| formula | system | functional | remark | result |
|---|---|---|---|---|
| Mo(110)-(2×1)-O (0.5 ML, threefold hollow sites) | reaction [C4H9S]* + MoO2Cl2 → Cl* + [C4H9S]MoO2Cl at a full inhibitor layer of butanethiol (bound by BuSH → C4H9S* + ½ H2; 5.0 per nm²), 1.82 nm² cell, gas at 10 Pa | transition-state theory on rev-vdW-DF2//r2SCAN+rVV10 | not checked against measurements; from a constrained structure, not a true saddle; the top may be a constrained point on the way into the layer; with estimated vibrations | Arrhenius activation energy of the surface reaction starting from the adsorbed state at 400 °C 1.58 eV; lg(k/s⁻¹) for the reaction starting from the adsorbed state, 400 °C 0.3; log10(k_−1/s⁻¹) for the reverse step at 400 °C 12.0; log10 γ (γ = reaction probability per collision) at 400 °C -12.8 |
| bare Ru(10-10) surface | reaction Hf(NMe2)4 → C8H23HfN4* + H* (by C-H scission; Hf(NMe2)4 = tetrakis(dimethylamido)hafnium), 0.92 nm² cell, gas at 10 Pa | transition-state theory on r2SCAN+rVV10 | this method missed its lab check on sticking probabilities; crowded by its periodic images; its electronic state is in doubt; r2SCAN+rVV10's magnetism here may be an artefact | Arrhenius activation energy of the surface reaction starting from the adsorbed state at 250 °C 0.20 eV; log10 of the prefactor of the reaction from the adsorbed state in s⁻¹ at 250 °C 12.9; lg(k/s⁻¹) for the reaction starting from the adsorbed state, 250 °C 11.1; log10(k_−1/s⁻¹) for the reverse step at 250 °C 5.6; log10 γ (γ = reaction probability per collision) at 250 °C 0.0 |